Simulation summary

Q: What does r2SCAN+rVV10 give for CuGdCsS3 (Cmcm)?
A: The formation energy is -1.49 eV/atom.

Task: estimate the r²SCAN result for AuPtLa2 (Pmc2_1).
Answer: width of hyperbolic range 0.00 eV and mean interband ε2 from 800 to 2500 nm 37